DFT results

melt-quenched amorphous InGaZnO4 (quench rate 270 K/ps), O atom (bonded to 1 In, 2 Ga and 1 Zn; 3.44 Å from the defect) at interstitial H (charge +1; as a hydroxyl; nearest metals Ga at 2.4 Å, Ga at 2.6 Å, In at 2.7 Å, In at 2.8 Å and Ga at 2.9 Å); r²SCAN (remark: not checked against measurements; a learned potential made the glass; without the cell's charged background, about 0.2 eV higher per unit of positive charge; with the core hole its sign may differ); initial-state O 1s binding-energy shift (relative to its element's mean in the defect-free film) 0.69 eV; initial-state O 1s binding-energy shift (relative to the same atom without the defect) 0.12 eV